H-adsorbed InP(110) (θ = 8.2 H/nm², initially adsorbate-free surface), 1.47 nm² slab cell; r2SCAN+rVV10; average Bader charge, before surface modification, on surface In atoms that receive 1 added H: 0.87 e; ⟨q_Bader⟩ after modification, surface In coordinated by 1 added H: 1.01 e; initial mean bond distance to back-bonded P neighbors, intact bonds, for surface In that takes up 1 added H: 2.512 Å; post-modification average In–P back-bond distance (unbroken bonds) at surface In sites with 1 added H: 2.563 Å
thermal Ru ALD (Ru(cymene)(CHD) + CH3OH) on Ru(0001), doses: 10 Pa for 2 s then 100 Pa for 10 s, with 5 s purges, chd: 1,3-cyclohexadiene, cymene: p-cymene; a mean-field microkinetic model on optB88-vdW//rev-vdW-DF2 (worse than guessing on published processes) (remark: this model missed its lab check; the model has no sink for the precursor's carbon, so any that stays limits growth; no growth of Ru, with solid C favoured; that may be false, as this functional puts deposition too far uphill); net areal density of Ru atoms added per cycle at 100 °C: 0.00 atoms/nm²; net areal density of Ru atoms added per cycle at 200 °C: 0.00 atoms/nm²; net areal density of Ru atoms added per cycle at 300 °C: 0.00 atoms/nm²; net areal density of Ru atoms added per cycle at 400 °C: 0.00 atoms/nm²
aqueous complexation reaction [Ga(H2O)6]³⁺ + C3H6NO2⁻ = [Ga(C3H6NO2)(H2O)4]²⁺ + 2 H2O, ligand, in any protonation state: L-alaninate; LC-ωPBE-D3(BJ)/SMD//B3LYP-D4 with no outer waters (remark: the same calculation in ωB97M-V/SMD missed its lab check; the method's mean absolute error on like measurements is 8.8 log units); log10 of the association constant at 25 °C: 23.8
low-density a-InGaZnO4 (ρ = 4.75 g/cm³), O atom (bonded to 1 In and 2 Zn at 1.92 to 2.12 Å), undefected host, quenched structure no. 6; r²SCAN (remark: such values missed their lab check; a learned potential made the glass); ¹⁷O C_Q: 4.45 MHz; electric field gradient asymmetry parameter: 0.39
(10-10)-oriented β-Si3N4 with 4.5 NH2 and 4.5 NH surface species per nm², band of the bend of NH bonded to two Si (mixed with the antisymmetric Si-N stretch of NH bonded to two Si; 6 modes per cell), 1.3 nm² per periodic cell; HSE06-D3(BJ) (remark: not checked against measurements); infrared band strength per cell for out-of-plane polarisation: 3.2 km/mol
hydrogen-passivated Si0.5Ge0.5(100)-(2×1) surface with a single H on every dimer atom, reaction Ge-H* + SiHCl3 → Ge-SiHCl2* + HCl, cell footprint 1.22 nm², gas pressure set to 10 Pa; transition-state theory on r2SCAN+rVV10 (remark: this method missed its lab check on sticking probabilities; an upper limit; one random arrangement of the alloy; other bonds change too; with estimated vibrations); common logarithm of the net per-site reaction rate in s⁻¹ at 150 °C, competition from other reactions ignored: -17.0; common logarithm of the net per-site reaction rate in s⁻¹ at 250 °C, competition from other reactions ignored: -13.7; common logarithm of the net per-site reaction rate in s⁻¹ at 350 °C, competition from other reactions ignored: -11.4; common logarithm of the net per-site reaction rate in s⁻¹ at 450 °C, competition from other reactions ignored: -9.7
gas-phase negative ion formation via e⁻ + FeBr(CO)4 → Fe(CO)4 + Br⁻; r2SCAN-D4//ωB97X-D3(BJ) (remark: not checked against measurements; a ground state's spin is unsure); thermodynamic energy threshold E_thr at 0 K: -0.67 eV
reaction Al(CH3CH(CH2)CH3)2(dmap)* → Al(CH3CH(CH2)CH3)2* + dmap* on Al/Ni-terminated NiAl(110), dmap: 1-dimethylamino-2-propoxide; RPBE//rev-vdW-DF2 (remark: only an estimate, as no saddle converged); transition-state energy relative to the gas-phase reactant: 1.12 eV
gaseous Zr(OMe)3(SMe)⁺, doublet, cation of: (methanethiolato)trimethoxozirconium; ωB97X-D3(BJ); zero-point vibrational energy (ZPVE): 4.464 eV
fcc Al, v_{Al}-Mo_{Al}, lowest-energy structure on the migration pathway; RPBE (remark: the same calculation in PBEsol missed its lab check); lowest eigenvalue of the elastic dipole tensor (positive for lattice expansion): -5.8 eV; middle principal value of the elastic dipole tensor P_ij (positive = expands the crystal): -4.9 eV; largest principal value of the elastic dipole tensor (positive for lattice expansion): -4.9 eV
CH2CF2 adsorbed on the Ir(111) surface; r2SCAN+rVV10//rev-vdW-DF2 (remark: the same calculation in rev-vdW-DF2 missed its lab check on binding energies); Gibbs free energy change on adsorption (harmonic) at 200 °C and 10 Pa: -0.42 eV; Gibbs free energy change on adsorption (harmonic) at 300 °C and 10 Pa: -0.15 eV; Gibbs free energy change on adsorption (harmonic) at 400 °C and 10 Pa: 0.11 eV
amorphous gallium zinc oxide with an atomic Ga:Zn ratio of 1:1, Ga atom (bonded to 4 O; 3.46 Å from the defect) at interstitial H (charge -1; as a hydroxyl; nearest metals Zn at 2.3 Å, Ga at 2.3 Å, Ga at 2.5 Å, Ga at 3.2 Å and Zn at 3.3 Å); r²SCAN (remark: such values missed their lab check; a learned potential made the glass; it may ionize in a larger cell; metals trap two of the electrons, and in HSE06 such forms are almost never as stable as charge +1; includes a lasting rearrangement of the glass); ⁷¹Ga quadrupole coupling constant (C_Q): -21.0 MHz; electric field gradient asymmetry parameter: 0.47
gaseous tris(tert-butyl)gallium (Ga(tBu)3), C atom (bonded to 3 H and C; one of 9 alike), molecule in vacuo; HSE06 ΔSCF on r2SCAN+rVV10 geometries (remark: its lab check passed, but lacked some of these elements); C 1s XPS binding energy on the vacuum scale with single-line experimental calibration: 290.01 eV; shift in C 1s core ionisation energy relative to carbon attached to 4 H in CH4 gas: -0.83 eV
surface reaction Al(C2H5)3Br* + TiBr3* → Al(C2H5)2Br* + Ti(C2H5)Br3* on the Al-terminated γ-TiAl(110) surface; RPBE//rev-vdW-DF2 (remark: this method puts whole depositions too far uphill; may include the slab's own magnetism); ΔE of reaction with adsorbates at infinite separation: -0.25 eV
alpha-quartz SiO2 (P3221), As on Si's site next to interstitial O, charge 0, C1 symmetry, atom: the defect's O, with 1 As and 3 O as neighbours; PBEsol at r2SCAN's lattice; highest local vibrational mode (LVM) frequency with only this atom allowed to move: 707 cm-1
gas-phase reaction ZnH(vinyl) → ZnH2 + C2H2; PBE0-D3(BJ) (remark: not checked against measurements); reaction enthalpy ΔH_r at T = 298 K: 181.7 kJ mol⁻¹; ΔS_rxn at 298 K and 1 bar: 115 J/(mol K)
the gas-phase dissociative ionization e⁻ + AlMe2 → AlMe + CH3⁺ + 2 e⁻; ωB97M-V//ωB97X-D3(BJ) (remark: not checked against measurements); thermodynamic energy threshold E_thr at 0 K: 11.50 eV
N segregated at the Σ7 (321)[-111] symmetric tilt grain boundary in fcc Rh, one impurity atom per 0.81 nm²; r²SCAN (remark: only its sign was checked against measurements; the host has moments that may be an artifact); Rice-Wang strengthening energy per solute atom (positive = strengthening, negative = embrittling), solute in its most stable site on either fracture surface: -1.44 eV; segregation-induced change in ideal work of fracture per unit area, solute at its most stable site on either fracture surface: -0.28 J/m2
bare (110) face of RuAl, Si atom (in Cl2Si; bonded to 2 Cl, and to Ru of the surface) of reacted SiCl4 (split into Cl2Si (on Ru) and 2 × Cl (on Al and Ru)), adsorbate coverage of 1.00 per nm²; RPBE ΔSCF on r2SCAN+rVV10 geometries (remark: not checked against measurements; other products may be lower); Si 2p3/2 CLS relative to Si coordinated to 4 Cl in an isolated SiCl4 molecule, with the pre-adsorption surface work function added: -4.66 eV
gaseous CoMe(CO)3, name: tricarbonyl(methyl)cobalt; binary-encounter-Bethe (BEB) theory on Hartree-Fock orbitals with an ωB97M-V threshold (remark: not checked against measurements; its ionization threshold is unsure; Hartree-Fock's electronic state may differ from DFT's; a ground state's spin is unsure); peak electron-impact TICS: 13.9 Å²; E(σ_max) for electron-impact ionization: 97 eV
a-Al2O3 (7.2 OH/nm²), reaction SiMe2(nBu)(NMe2) → SiMe2(nBu)* + NMe2* (SiMe2(nBu)(NMe2) = butyl(dimethylamino)dimethylsilane), in-plane cell area 2.22 nm²; r2SCAN+rVV10 (remark: one patch of a glass that a learned potential made; the slab has a lower form); final-state (FS) bond length of the new Si–O bond: 1.79 Å; final-state (FS) bond length of the new N–Al bond: 1.82 Å
alpha-GaN, As_{N}-As_{N}, charge 0, atom: As with 4 Ga at 2.24 to 2.27 Å, part of the defect; r2SCAN ΔSCF (remark: such values missed their lab check); As 3d core-level shift with respect to As_Ga in the +2 charge state: -5.10 eV; initial-state contribution to the As 3d core-level shift relative to substitutional As on the Ga site in charge state +2: -5.14 eV; final-state contribution to the As 3d core-level shift relative to As on the Ga site in charge state +2: 0.04 eV
2H-AlN, Si_{Al}-C_{N}, charge 0, atom: Al with 3 N at 1.90 to 1.91 Å and 1 C at 1.93 Å, 1.9 Å from the defect; HSE06 ΔSCF on r2SCAN geometries (remark: such values missed their lab check, which had only other elements); Al 2p core-level binding energy shift from the defect-free crystal: -0.60 eV
amorphous In-Ga-Zn-O (In:Ga:Zn = 1:1:4), O atom (bonded to 1 In, 1 Ga and 2 Zn; 3.19 Å from the defect) at an O vacancy holding one H (charge +1; as H on metal; the missing O was bonded to 1 Ga and 2 Zn; nearest metals Ga at 1.7 Å, Zn at 1.9 Å, Zn at 2.9 Å, Ga at 3.4 Å and Zn at 3.4 Å); HSE06 on r2SCAN geometries (remark: such values missed their lab check; a learned potential made the glass); ¹⁷O C_Q: -3.00 MHz
gas-phase DEA pathway from Se(CF3)Cl to the fragment anion CF3⁻ and its neutral counterpart SeCl; B2GP-PLYP-D3(BJ)//ωB97X-D3(BJ) (remark: not checked against measurements); thermodynamic energy threshold E_thr at 0 K: 0.76 eV
CH3CH(CH3)CH3 adsorbed on Al/Sc-terminated Al3Sc(111); rev-vdW-DF2 (remark: this method missed its lab check); adsorption energy, with more negative values meaning stronger binding: -0.44 eV; formation energy (reference species: CH4(g), H2(g)): 1.46 eV
bare Mo(110), N atom (bonded to 2 C, and to 2 Mo of the surface) of intact adsorbed imidazole, coverage 0.89 per nm²; r2SCAN ΔSCF on r2SCAN+rVV10 geometries (remark: not checked against measurements); core-level N 1s binding-energy shift (relative to N bonded to 2 C in gaseous imidazole, after adding the adsorbate-free surface's work function): -1.29 eV; initial-state part of the N 1s shift (relative to N bonded to 2 C in gaseous imidazole, after adding the adsorbate-free surface's work function): 2.45 eV; final-state (screening) part of the N 1s shift (relative to N bonded to 2 C in gaseous imidazole, after adding the adsorbate-free surface's work function): -3.74 eV
c-Si, point defect Na_{Si}, under the most favourable growth conditions for the dopant, Δμ_Na = -0.14 eV and Δμ_Si = 0 eV relative to the elemental phases; r2SCAN with HSE06 band edges (remark: not checked against measurements); ΔE_f(q = +1) with the Fermi energy at the VBM: 3.59 eV; ΔE_f(q = 0) with the Fermi energy at the VBM: 4.08 eV; ΔE_f(q = -1) with the Fermi energy at the VBM: 5.02 eV; ΔE_f(q = -2) with the Fermi energy at the VBM: 6.17 eV; midgap formation energy: 4.08 eV
an extra Cu atom in amorphous SiO2 of low density, charge 0, mean over cells' lowest sites; r²SCAN (remark: the glass is a bond-switching model); Bader charge of Cu: 0.42 e; total magnetic moment: 1 μB
monoclinic (P21/c) HfO2 with Al on 18.8% of the cation sites and compensating vacancies on 4.69% of the O sites, stress-free, one quasi-random Hf26Al6O61 cell; r2SCAN+rVV10; effective coordination number of Al: 5.0; mean bond length around Al: 1.891 Å; effective coordination number of Hf: 6.4; mean bond length around Hf: 2.108 Å; effective coordination number of O: 3.1; mean bond length around O: 2.058 Å
two-atom system of uncharged Zn and Pt in free space, head-on impact, CM-frame energies, lowest electronic state obtained; scalar-relativistic PBE0 (remark: not checked against measurements; lacks spin-orbit coupling, which matters here); r_min at 1 eV: 1.855 Å; r_min at 3 eV: 1.759 Å; r_min at 10 eV: 1.587 Å; r_min at 30 eV: 1.379 Å; r_min at 100 eV: 1.121 Å
F-43m InP host with carbon incorporated at 1.56% of the phosphorus lattice positions (3.1×10²⁰ cm⁻³), neutral dopants periodically arranged on sites of -43m symmetry, undoped lattice constants from r2SCAN+rVV10; r²SCAN (remark: not checked against measurements); average bond length around C: 2.222 Å; off-site displacement of the carbon atom: 0.00 Å; ⟨d_NN⟩ of the replaced atom in the pure host: 2.549 Å